Simulation summary

r²SCAN predicts that AuAsF6 (Ia-3) has an electric field gradient V_zz at Au of 9.49 ×10²¹ V/m², an asymmetry parameter of the electric field gradient at Au of 0.00, a modulus of the gold nuclear quadrupole coupling e²Qq/h of 126 MHz and a highest Au NQR frequency of 62.8 MHz.
r2SCAN+rVV10 predicts that tetragonal AuIn5Te8 (P-42m, tetragonal) has an electric field gradient V_zz at Au of 0.89 ×10²¹ V/m², an asymmetry parameter of the electric field gradient at Au of 0.00, a modulus of the gold nuclear quadrupole coupling e²Qq/h of 11.8 MHz and a highest Au NQR frequency of 5.92 MHz.
r²SCAN predicts that tetragonal Pd5AuSi (P4/mmm, tetragonal) has an electric field gradient V_zz at Au of 3.36 ×10²¹ V/m², an asymmetry parameter of the electric field gradient at Au of 0.00, a modulus of the gold nuclear quadrupole coupling e²Qq/h of 44.5 MHz, a highest Au NQR frequency of 22.2 MHz and an electric field gradient V_zz at Si of 0.12 ×10²¹ V/m².
r²SCAN gives tetragonal PtCu2Au (P4/mmm, tetragonal) an electric field gradient V_zz at Au of 7.29 ×10²¹ V/m², an asymmetry parameter of the electric field gradient at Au of 0.00, a modulus of the gold nuclear quadrupole coupling e²Qq/h of 96.4 MHz and a highest Au NQR frequency of 48.2 MHz.
r²SCAN predicts that monoclinic Ca2La3Pt2 (C2/m, monoclinic) has an electric field gradient V_zz at Pt of -15.1 ×10²¹ V/m² and an asymmetry parameter of the electric field gradient at Pt of 0.02.
r²SCAN gives IrPt (R-3m) an electric field gradient V_zz at Ir of 3.31 ×10²¹ V/m², an asymmetry parameter of the electric field gradient at Ir of 0.00, a modulus of the iridium nuclear quadrupole coupling e²Qq/h of 65.3 MHz, a highest Ir NQR frequency of 32.7 MHz, an electric field gradient V_zz at Pt of 2.00 ×10²¹ V/m² and an asymmetry parameter of the electric field gradient at Pt of 0.00.
r²SCAN gives orthorhombic Ba2SrAu (Cmcm, orthorhombic) an electric field gradient V_zz at Au of -20.2 ×10²¹ V/m², an asymmetry parameter of the electric field gradient at Au of 0.73, a modulus of the gold nuclear quadrupole coupling e²Qq/h of 268 MHz and a highest Au NQR frequency of 145 MHz.
r²SCAN predicts that monoclinic SrAu2Ga5 (C2/m, monoclinic) has an electric field gradient V_zz at Au of 10.9 ×10²¹ V/m² and an asymmetry parameter of the electric field gradient at Au of 0.26.
r²SCAN gives trigonal Ca2Au6Ga (P-3m1, trigonal) an electric field gradient V_zz at Au of -11.4 ×10²¹ V/m² and an asymmetry parameter of the electric field gradient at Au of 0.44.
r²SCAN predicts that La2RuIrB2N2 (P-4m2) has an electric field gradient V_zz at Ir of 40.3 ×10²¹ V/m², an asymmetry parameter of the electric field gradient at Ir of 0.00, a modulus of the iridium nuclear quadrupole coupling e²Qq/h of 795 MHz and a highest Ir NQR frequency of 398 MHz.
r²SCAN gives tetragonal UAuSb2 (P4/nmm, tetragonal) an electric field gradient V_zz at Au of -4.65 ×10²¹ V/m², an asymmetry parameter of the electric field gradient at Au of 0.26, a modulus of the gold nuclear quadrupole coupling e²Qq/h of 61.5 MHz and a highest Au NQR frequency of 31.1 MHz.
r²SCAN gives monoclinic AuSb2As (Cm, monoclinic) an electric field gradient V_zz at Au of 9.98 ×10²¹ V/m², an asymmetry parameter of the electric field gradient at Au of 0.93, a modulus of the gold nuclear quadrupole coupling e²Qq/h of 132 MHz and a highest Au NQR frequency of 74.8 MHz.
r²SCAN predicts that tetragonal LiZr3Ir4 (I4/mmm, tetragonal) has an electric field gradient V_zz at Ir of 10.3 ×10²¹ V/m², an asymmetry parameter of the electric field gradient at Ir of 0.02, a modulus of the iridium nuclear quadrupole coupling e²Qq/h of 204 MHz and a highest Ir NQR frequency of 102 MHz.
r²SCAN gives orthorhombic Ti3Ir2CuGaAl2 (Amm2, orthorhombic) an electric field gradient V_zz at Ir of 19.9 ×10²¹ V/m², an asymmetry parameter of the electric field gradient at Ir of 0.36, a modulus of the iridium nuclear quadrupole coupling e²Qq/h of 392 MHz and a highest Ir NQR frequency of 200 MHz.
r²SCAN predicts that hexagonal Zr4AuInN2 (P-6m2, hexagonal) has an electric field gradient V_zz at Au of -51.4 ×10²¹ V/m², an asymmetry parameter of the electric field gradient at Au of 0.00, a modulus of the gold nuclear quadrupole coupling e²Qq/h of 680 MHz and a highest Au NQR frequency of 340 MHz.
r²SCAN predicts that orthorhombic Y2NiAu (Amm2, orthorhombic) has an electric field gradient V_zz at Au of -23.6 ×10²¹ V/m² and an asymmetry parameter of the electric field gradient at Au of 0.61.
r²SCAN gives hexagonal Mg3Pd2AuIn3 (P-62m, hexagonal) an electric field gradient V_zz at Au of 19.4 ×10²¹ V/m², an asymmetry parameter of the electric field gradient at Au of 0.00, a modulus of the gold nuclear quadrupole coupling e²Qq/h of 256 MHz and a highest Au NQR frequency of 128 MHz.
r²SCAN predicts that orthorhombic Cu14AuZn (Amm2, orthorhombic) has an electric field gradient V_zz at Au of -5.58 ×10²¹ V/m², an asymmetry parameter of the electric field gradient at Au of 0.44, a modulus of the gold nuclear quadrupole coupling e²Qq/h of 73.8 MHz and a highest Au NQR frequency of 38.0 MHz.
r2SCAN+rVV10 gives orthorhombic SrAu2As4 (Fddd, orthorhombic) an electric field gradient V_zz at Au of -64.5 ×10²¹ V/m² and an asymmetry parameter of the electric field gradient at Au of 0.15.
r²SCAN predicts that orthorhombic BaAuGe2 (Cmcm, orthorhombic) has an electric field gradient V_zz at Au of 42.8 ×10²¹ V/m² and an asymmetry parameter of the electric field gradient at Au of 0.54.
r²SCAN gives monoclinic La8PtSn2 (C2/m, monoclinic) an electric field gradient V_zz at Pt of -3.26 ×10²¹ V/m² and an asymmetry parameter of the electric field gradient at Pt of 0.53.
r²SCAN predicts that tetragonal Mg4AuSn3 (P4/mmm, tetragonal) has an electric field gradient V_zz at Au of 7.67 ×10²¹ V/m², an asymmetry parameter of the electric field gradient at Au of 0.00, a modulus of the gold nuclear quadrupole coupling e²Qq/h of 101 MHz and a highest Au NQR frequency of 50.7 MHz.
r2SCAN+rVV10 predicts that monoclinic K2CrNpSe4 (P2/m, monoclinic) has an electric field gradient V_zz at Cr of 0.51 ×10²¹ V/m², an asymmetry parameter of the electric field gradient at Cr of 0.61, a modulus of the chromium nuclear quadrupole coupling e²Qq/h of 1.85 MHz and a highest Cr NQR frequency of 0.978 MHz.
r²SCAN predicts that hexagonal SrNi2Ir3 (P6/mmm, hexagonal) has an electric field gradient V_zz at Ir of -18.4 ×10²¹ V/m², an asymmetry parameter of the electric field gradient at Ir of 0.13, a modulus of the iridium nuclear quadrupole coupling e²Qq/h of 362 MHz and a highest Ir NQR frequency of 182 MHz.